Calculated properties

* Al3B2P2As3 (space group R3m), Si substituting for P (next to 1 B), 1 in 6: DFT (LDA) theoretical maximum bandgap in the neighbourhood of the Fermi energy 0.417 eV, theoretical HOMO-LUMO gap 0.000 eV
* (001)-oriented nickel monosilicide surface (space group No. 59), 18.7 Å thick layer: DFT (r2SCAN) DOS within ~0.2 eV of EF 0.322 states/eV per atom
* (001)-oriented ReSTe surface (space group No. 216), 10.0 Å thick layer: DFT (LDA) (remark: doubtful: it includes the strain energy of another functional's geometry) surface energy 0.8 J m-2
* C54 TiGe2 (space group Fddd), (010) surface, 10.7 Å film: SCAN (remark: doubtful: it includes the strain energy of another functional's geometry) surface energy 1.5 J m-2